Calculated properties

crystal & space group & case & functional & remark & result \\
\hline
Ru(10-10) bearing 4.4 terrace F per nm² & - & etch step *RuO3 + *F → RuO3F(g) (the Ru is an adatom, and takes F from the terrace), 0.92 nm² supercell & r2SCAN+rVV10 & r2SCAN+rVV10's magnetism here may be an artefact; the open-shell product is less sure & ΔZPE of reaction with the products at infinite separation -0.01 eV \\
Ia-3 phase of In2O3 in which phosphorus substitutes for 6.25% of the indium atoms (1.9×10²¹ dopants per cm³) & - & neutral dopant in a periodic supercell, site coordinated by 6 O, undoped r2SCAN lattice parameters, site symmetry 2, without SOC & LAK on r2SCAN geometries & not checked against measurements; the host is distorted throughout the cell; the Fermi level is uncertain & Fermi energy EF above the conduction-band minimum (CBM) 2.162 eV \\
hydroxylated (-111) surface of monoclinic HfO2 (2.3 terminal OH/nm², 2.3 bridging OH/nm², 2.3 H2O/nm²) & - & Ti atom (in C9H21O3Ti; bonded to 3 O, and to 3 O of the surface) of the adsorbed product of the step O-H* + Ti(OiPr)4 → O-Ti(OiPr)3* + iPrOH, surface coverage 0.76 nm⁻² & r2SCAN on r2SCAN+rVV10 geometries & the product may have lower forms & Q_Bader of Ti (ground state) 2.29 e; Bader atomic charge q(Ti) in the core-hole final state, hole charge counted 2.06 e; screening electrons gained by the adsorbate with the core hole (Bader count, which overstates charge transfer) 0.48 \\
bare, unpassivated (111) Cu2O & - & Br atom (bonded to Cu of the surface) of reacted HBr (split into Br (on Cu) and H (on O)), surface coverage 0.81 nm⁻² & r2SCAN ΔSCF on r2SCAN+rVV10 geometries & its lab check passed, but had no case like this; another termination may be more stable; the surface is metastable, as it has a lower form; includes a rearrangement of the slab; other products may be lower & binding energy Eb of the bromine 3d5/2 level with respect to the vacuum level of the surface without adsorbates (calibrated to one measured line) 73.53 eV \\
amorphous InGaZnO4 surface with 6.9 OH groups per nm² & - & gain peak (mostly the bend of OH bonded to Ga and In) in the infrared difference spectrum (after less before, reacting groups only, field normal to the surface, 20 cm-1 line width) of the step O-AlCl2* + H2O → O-AlCl(OH)* + HCl (earlier: AlCl3 monomer binds at O-H and loses Cl as HCl), 1.2 nm² surface cell & r2SCAN+rVV10 & such values missed their lab check in r2SCAN+rVV10; one small patch, and a learned potential made the glass; noisy force constants; the product may have lower forms & harmonic vibrational wavenumber ν̃ 1118 cm⁻¹ \\
near-interface C_O plus H in an a-HfO2/a-In3GaZn2O8 stack & - & at a depth of 0.5 Å in amorphous In3GaZn2O8 from interface 1 & DFT-r2SCAN & one site in one model; a metastable level in HSE06; the glass itself may hold the carrier; the passivant doesn't stay bonded at the defect; includes a wider rearrangement of the stack; the same calculation in HSE06 missed its lab check & ε(+4/+3) − E_VBM, a-In3GaZn2O8 0.72 eV \\
OsAl & Pm-3m & In migration by the vacancy mechanism, on Os's site, paired with a vacancy of Os & RPBE on r2SCAN geometries & not checked against measurements; an upper bound; activation energies built on it missed their lab check & activation energy for migration in three dimensions 2.88 eV; peak energy of the highest impurity–vacancy exchange step, measured from the most strongly bound impurity–vacancy pair 1.96 eV \\
a shorted capacitor of polar (Pca21) Hf0.5Zr0.5O2 (111) between Ru(0001) electrodes & - & 6 cation planes thick, ordered alloy, hcp Ru strained to fit the film, abrupt single-domain model, polarization counted from cubic fluorite, with In in place of all the outermost cations and 1/2 O removed for each outermost cation at its top interface, polarized toward the top interface & RPBE on r2SCAN+rVV10 geometries & the same calculation in HSE06 missed its lab check & n-type Schottky barrier with polarisation pointing away from the interface 1.69 eV; n-type Schottky barrier with polarisation pointing towards the interface 2.66 eV; φBp at the interface where P points from the electrode into the film 2.42 eV; p-type Schottky barrier with polarisation pointing towards the interface 1.45 eV \\
aqueous germanium–hydrogen bond oxidation in the GeH2(SiH3)–H cluster model of SiGe with ClO⁻ as the oxidizing agent & - & single-step oxidation in 1 M etchant, 3 extra water molecules treated explicitly & ωB97M-V/SMD//B3LYP-D4 & this method missed its lab check; the change with temperature is unreliable; B3LYP-D4 and ωB97M-V disagree, so the saddle may be misplaced; only the oxidant's O transfer was searched, and its Cl transfer may be much faster; ωB97M-V's barriers for Ge and SiGe are far above those from measured etch rates & Gibbs energy of activation at 80 °C taken as the largest increase from the reactants or any preceding minimum 142.7 kJ/mol; log10 of the reaction rate per bond in 1/s from the Eyring equation at 80 °C with 1 M etchant -8.2 \\
gallium mononitride & - & As_N-As_N, M_tot = 0 μ_B at q = +2, M_tot = 1 μ_B at q = +1 & HISS & such values missed their lab check & PL band width W(0 K) for electron capture by the +2 state 0.45 eV; PL FWHM (0 K, hole capture, initial charge +1) 0.37 eV \\
(001)-oriented polar orthorhombic HfO2 (space group Pca2_1) between short-circuited (0001)-oriented titanium electrodes & - & 8-cation-layer monodomain film, sharp interfaces, hcp Ti electrodes strained to the film lattice, P referenced to cubic fluorite & PBEsol on r2SCAN+rVV10 geometries & the same calculation in r2SCAN+rVV10 missed its lab check; includes any change in the interface's bonding & change in electron Schottky barrier height on polarization reversal (P away from minus toward the electrode) 0.21 eV \\
a-In-Zn-O (cation ratio In:Zn = 1:5) & - & Zn atom (neighbours O at 1.91, 1.95 and 1.99 Å; H at 1.71 Å; nearest metal Zn at 2.82 Å; 1.71 Å from the defect) at an O vacancy holding two H (charge 0; as two H on metals; the missing O was bonded to 4 Zn; nearest metals Zn at 1.7 Å, Zn at 2.0 Å, Zn at 2.1 Å, Zn at 2.6 Å and In at 3.1 Å) & LAK ΔSCF on r2SCAN geometries & not checked against measurements; a learned potential made the glass & Zn 2p core-level binding energy shift relative to the Zn average in the defect-free film 0.13 eV \\
the aqueous cleavage of the Nb-O bond of NbO(OH)2-ONbO(OH)2 (a cluster model of Nb2O5) by HCl & - & 3 further explicit waters, etchant at 1 mol/L, its parts already together, a path on which the metal first binds the new group & ωB97M-V/SMD//B3LYP-D4 & this method missed its lab check; includes the metal's uptake of water; the metal may hold too few waters; forms with a further bridge, which can be much lower, were left out & ΔG_TS1 relative to the sum of the isolated reactants (Nb–Cl bond making, T = 25 °C) -31.3 kJ/mol; G(intermediate) − G(separated reactants) at 25 °C (bond intact, new non-aqua ligand on the metal) -56.1 kJ/mol; Gibbs energy at 25 °C of the second transition state, where the niobium–oxygen bond breaks, referenced to infinitely separated reactants -18.5 kJ/mol; Gibbs free energy change from the separated reactants to the product complex at 25 °C -32.2 kJ/mol \\
zircon-type ZrSiO4 & - & N_O-N_O, charge +1, spin 1/2, about C1 symmetry, nucleus: N with 1 N at 1.36 Å, 1 Si at 1.77 Å and 2 Zr at 2.25 to 2.43 Å, part of the defect, 1.36 Å from the atom with the most spin & DFT-HSE06 & a lower, rearranged state exists & ¹⁴N isotropic hyperfine coupling constant 12.7 MHz; dipolar hyperfine coupling T of ¹⁴N (A∥ = A_iso + 2T) 12.9 MHz; CQ(¹⁴N) 4.08 MHz; quadrupolar asymmetry parameter ηQ 0.85; Voronoi spin population of the atom 0.243 electrons; s contribution to the site's PAW-sphere spin magnetisation 0.007 electrons \\
reaction W(C6H6)2* + O* → W(C6H6)* + cyclo[CH(O)CHCHCHCHCH]* on W(110) & - & - & r2SCAN+rVV10//rev-vdW-DF2 & this method puts whole depositions too far uphill; an adsorbate's ring lies on the surface, and has nearly left its metal & reaction energy with each species adsorbed separately -2.86 eV \\
aqueous Si–N hydrolysis of the Si(NH2)3-NH2 cluster model of SiN_x with water as the attacking species & - & 6 additional explicit water molecules, pure water, associative pathway, not the lowest one found & LC-ωPBE-D3(BJ)/SMD//B3LYP-D4 & this method missed its lab check; ωB97M-V's Si-N barriers are far below those from measured etch rates & Gibbs energy of activation at 25 °C taken as the largest increase from the reactants or any preceding minimum 69.5 kJ/mol \\
Mg3CdTe4 & P-43m & Co on Mg's site, an ordered alloy & r2SCAN+rVV10 & - & cobalt Bader net charge at a total defect charge of +1 0.64 e; cobalt Bader net charge at a total defect charge of 0 0.65 e; cobalt Bader net charge at a total defect charge of -1 0.38 e \\
InAlP2 & P-4m2 & Ce_In center & DD-RSH-CAM & not checked against measurements & only stable charge state 0.00 e \\
α-aluminium oxide & R-3c & Au_Al center, charge +1, spin 1/2, about C1 symmetry, nucleus: Au with 6 O at 1.97 to 2.16 Å, part of the defect and with the most spin & r2SCAN on HSE06 geometries & - & Voronoi spin population of the atom 0.404 electrons \\
β-Si3N4(10-10) (NH2: 4.5 nm⁻², NH: 4.5 nm⁻²) & - & band of the scissor of NH2 bonded to Si (2 modes per cell) at the reacting site before the step N-H* + SiMe3(NMe2) → N-SiMe3* + HNMe2, 1.3 nm² surface cell & rev-vdW-DF2 & such values missed their lab check in r2SCAN+rVV10 & intensity-weighted ⟨ν̃_harm⟩ 1542 cm⁻¹ \\
first transition state in the aqueous cleavage of the Si-Si bond of SiH(OH)-SiH2 in the ring SiH(OH)(SiH2)5 (a cluster model of amorphous silicon) by HF2⁻ & - & 3 further explicit waters, etchant at 1 mol/L, associative path; at this point: Si-F forms and 2 H transfers & ωB97M-V/SMD//B3LYP-D4 & - & Wiberg bond index (WBI) for the Si-Si bond to the departing group 0.96; net atomic charge of the silicon centre from intrinsic atomic orbitals 0.71 e; charge of the departing Si atom in the intrinsic atomic orbital basis 0.18 e; forming-bond Si–F Wiberg index 0.11 \\
substitutional La on the Al site at the 180° domain wall lying in the (10-10) plane of wurtzite AlN & - & IDB* boundary (zigzag), defect carrying charge 0, sheet density of one defect per 185 Å², wall translated with a flat profile & r2SCAN+rVV10 & not checked against measurements & activation energy for motion of an equal area of pristine domain wall 6.034 eV \\
tetragonal (P42/nmc) Hf0.5Zr0.5O2:Na with Na at a cation-site fraction of 6.25% and compensating V_O at an O-site fraction of 4.69% & - & fully relaxed Hf15Zr15Na2O61 supercell, one special quasi-random structure & DFT-HSE06 & the same calculation in r2SCAN+rVV10 missed its lab check; the tetragonal cell is distorted, and is tetragonal only on average; linear only in small fields & orientationally averaged static dielectric constant, clamped cell 28.0; lowest principal clamped static permittivity ε^S 26.3; intermediate principal component of the static permittivity tensor (clamped) 27.7; largest principal low-frequency dielectric constant, clamped (fixed strain) 30.0 \\
reaction of the OH⁻ anion with SiH2(GeH3)–GeH3 (model compound for SiGe) that cleaves the Si–Ge linkage in water & - & +1 explicit H2O, [etchant] = 1 M, associative route & PBE0-D3(BJ)/SMD//B3LYP-D4 & this method missed its lab check; the change with temperature is unreliable; with so few waters the barrier may be far off; ωB97M-V's barriers for Ge and SiGe are far above those from measured etch rates & log10 of the reaction rate per bond in 1/s from the Eyring equation at 80 °C with 1 M etchant 5.3 \\